Calculated properties

## Cu3Fe6Ni2Pd (P4/mmm, no. 123)
PBEsol results
elastic tensor component C13: 154.8 GPa
elastic tensor component C33: 271.1 GPa
elastic tensor component C44: 126.5 GPa
highest spin moment of any atom: 2.660 μB
Poisson's ratio νH in the Hill approximation: 0.302
longitudinal sound speed in the polycrystalline material: 5.851 km/s

## La2Co2PbGe3Si2 (C2)
r2SCAN results
electronic density of states near the Fermi level (within about 0.4 eV): 0.368 states/eV per atom

## AuLaTe2 (R-3m, no. 166)
r2SCAN results
formation energy per atom: -0.92 eV atom⁻¹

## PdPt4 (C2/m, no. 12), at 8 GPa
r2SCAN results
longest center-to-vertex distance in the Pd coordination polyhedron: 2.765 angstrom
volumetric change: -2.866 %